Computed values

Calculations on rhombohedral Li$_{2}$BiNbO$_{6}$ [No. 148] with HSE06@PBE yield a calculated E$_{g}$ (direct) of 2.828 eV.